First-principles data

Si substituting for Ga near the a-SiO₂/a-InGaZnO₄ interface, z = 3.7 Å into a-InGaZnO₄ (z = 0 at interface 2), bonding neighbors: 5 O
functional: TASK
remark: one site in one model; shallow levels aren't counted
equilibrium charge state over the entire bandgap of amorphous InGaZnO₄: 1 e

C on O's site with added H near the interface of amorphous Al2O3 on amorphous InGaZnO4, 6.3 Å into the amorphous InGaZnO4 from interface 2
functional: HISS
remark: one site in one model; shallow levels aren't counted; the passivant doesn't stay bonded at the defect; the defect moves or rebonds away from this site; its depth differs with its charge
equilibrium charge state over the entire bandgap of amorphous InGaZnO₄: 7 e